Simulation summary

MnNiP4 in P2/m was studied in DFT (r2SCAN), where its Mn 3d projected DOS at the Fermi level (states/eV per Mn atom) equals 0.22, its Ni 3d projected DOS at the Fermi level (states/eV per Ni atom) equals 0.12 and its P 3p projected DOS at the Fermi level (states/eV per P atom) equals 0.058.

Pd$_{5}$CuZn$_{2}$ in Pbam was studied in DFT (r2SCAN), where its Pd 4d projected DOS at the Fermi level (states/eV per Pd atom) equals 0.36, its Cu 3d projected DOS at the Fermi level (states/eV per Cu atom) equals 0.28 and its Zn 3d projected DOS at the Fermi level (states/eV per Zn atom) equals 0.010.